First-principles data

DFT-r2SCAN predicts that S on C's site in 3C-SiC (space group F-43m) (charge +1, 1 unpaired electron) (remark: sensitive to a small gap between the defect's levels) has an on-site force constant of S (in any direction) of 19.1 eV/Å².